DFT results

When polar orthorhombic (Pca21) Hf0.5Zr0.5O2 with Ba on 3.12% of the cation sites and compensating vacancies on 1.56% of the O sites ((111) film at 0% biaxial strain, one quasi-random Zr16Hf15BaO63 cell, single domain, axis 1 the long one and 3 along the polarization as counted from fluorite) is calculated with LDA (remark: not checked against measurements), the piezoelectric constant d33,f of a clamped film (along its normal) is -2.26 pm/V.

We ran LDA on wurtzite GaN doped with 4.17% B on the cation sites ((0001) thin film under 0% biaxial strain, one quasirandom Ga46B2N48 supercell, monodomain state) (remark: the same calculation in r2SCAN+rVV10 missed its lab check) and found that its piezoelectric constant d33,f of a clamped film (along its normal) is 1.85 pm/V.

We ran GGA-PBEsol on Li/Ta co-substituted wurtzite AlN with cation-site fractions of 16.7% Li and 16.7% Ta (zero stress, one Al32Li8Ta8N48 special quasirandom structure (SQS), single-domain) (remark: the same calculation in r2SCAN+rVV10 missed its lab check; functionals disagree widely) and found that its piezoelectric constant d33,f of a clamped film (along c) is 35.99 pm/V.

We ran GGA-PBEsol on wurtzite-type AlN with lanthanum on 16.7% of the cation sites, filling adjoining basal planes sequentially (σ = 0, Al40La8N48 supercell, monodomain) (remark: the same calculation in r2SCAN+rVV10 missed its lab check) and found that its piezoelectric constant d33,f of a clamped film (along c) is 5.69 pm/V.

We ran r2SCAN+rVV10 on wurtzite AlN doped with 50% Sc on the cation sites ((0001) thin film under 0% biaxial strain, one quasirandom Al24Sc24N48 supercell, monodomain state) (remark: not checked against measurements) and found that its piezoelectric constant d33,f of a clamped film (along its normal) is 31.93 pm/V.

When the polar Pca2₁ phase of HfO2 with 3.12 cat.% Ca and compensating vacancies on 1.56% of O sites (one Hf31CaO63 quasi-random supercell as a single-domain (001) film, equibiaxial strain of -1%, Voigt axes set with 1 on the long axis and 3 on the polarization vector counted from the fluorite structure) is calculated with r²SCAN (remark: not checked against measurements), the piezoelectric constant d33,f of a clamped film (along its normal) is -2.09 pm/V.

When wurtzite ZnO with Ca on 25% of the cation sites ((0001) film at +1% biaxial strain, one quasi-random Zn36Ca12O48 cell, single domain) is calculated with r2SCAN+rVV10 (remark: this method missed its lab check), the piezoelectric constant d33,f of a clamped film (along its normal) is 14.26 pm/V.

When the polar Pca2₁ phase of HfO2 with 9.38 cat.% Mg and compensating vacancies on 4.69% of O sites (0 GPa, Hf29Mg3O61 quasirandom supercell, single configuration, single domain, 1-axis on the long axis, 3-axis on the polarization vector as defined from cubic fluorite) is calculated with r²SCAN (remark: not checked against measurements; functionals disagree widely), the piezoelectric constant d33,f of a clamped film (along c) is -1.96 pm/V.

When polar orthorhombic (Pca21) HfO2 with Al on 6.25% of the cation sites and Nb on 6.25% of the cation sites ((001) film at -2% biaxial strain, one quasi-random Hf28Al2Nb2O64 cell, single domain, axis 1 the long one and 3 along the polarization as counted from fluorite) is calculated with r2SCAN+rVV10 (remark: not checked against measurements), the piezoelectric constant d33,f of a clamped film (along its normal) is -1.91 pm/V.

When the polar Pca2₁ phase of HfO2 with 3.12 cat.% Mg and compensating vacancies on 1.56% of O sites (one Hf31MgO63 quasi-random supercell as a single-domain (111) film, equibiaxial strain of +3%, Voigt axes set with 1 on the long axis and 3 on the polarization vector counted from the fluorite structure) is calculated with LDA (remark: not checked against measurements; functionals disagree widely), the piezoelectric constant d33,f of a clamped film (along its normal) is 6.23 pm/V.

We ran LDA on o-Hf0.5Zr0.5O2 (Pca2₁, polar) (one Hf16Zr16O64 quasi-random supercell as a single-domain (011) film, equibiaxial strain of 0%, Voigt axes set with 1 on the long axis and 3 on the polarization vector counted from the fluorite structure) (remark: not checked against measurements) and found that its piezoelectric constant d33,f of a clamped film (along its normal) is -1.74 pm/V.

When polar o-HfO2 with 6.25% of the cations replaced by Si (one Hf30Si2O64 quasi-random supercell as a single-domain (001) film, equibiaxial strain of -3%, Voigt axes set with 1 on the long axis and 3 on the polarization vector counted from the fluorite structure) is calculated with r²SCAN (remark: not checked against measurements; functionals disagree widely), the piezoelectric constant d33,f of a clamped film (along its normal) is 0.69 pm/V.

When aluminum- and silicon-doped Pca2_1 Hf0.5Zr0.5O2 with the two dopants on 6.25% and 3.12% of the cation sites respectively and 1.56% of the O sites vacant for charge compensation (0 GPa, Zr15Hf14Al2SiO63 quasirandom supercell, single configuration, single domain, 1-axis on the long axis, 3-axis on the polarization vector as defined from cubic fluorite) is calculated with LDA (remark: not checked against measurements), the piezoelectric constant d33,f of a clamped film (along c) is -4.13 pm/V.

We ran r2SCAN+rVV10 on the polar Pca2₁ phase of HfO2 with 12.5 cat.% Y and compensating vacancies on 3.12% of O sites (one Hf28Y4O62 quasi-random supercell as a single-domain (001) film, equibiaxial strain of 0%, Voigt axes set with 1 on the long axis and 3 on the polarization vector counted from the fluorite structure) (remark: not checked against measurements) and found that its piezoelectric constant d33,f of a clamped film (along its normal) is -1.86 pm/V.

We ran r2SCAN+rVV10 on the polar Pca2₁ phase of ZrO2 with 6.25 cat.% La and compensating vacancies on 1.56% of O sites (one Zr30La2O63 quasi-random supercell as a single-domain (001) film, equibiaxial strain of +3%, Voigt axes set with 1 on the long axis and 3 on the polarization vector counted from the fluorite structure) (remark: not checked against measurements) and found that its piezoelectric constant d33,f of a clamped film (along its normal) is -8.81 pm/V.

We ran r²SCAN on wurtzite GaN doped with 33.3% La on the cation sites ((0001) thin film under -1% biaxial strain, one quasirandom Ga32La16N48 supercell, monodomain state) (remark: the same calculation in r2SCAN+rVV10 missed its lab check) and found that its piezoelectric constant d33,f of a clamped film (along its normal) is 2.88 pm/V.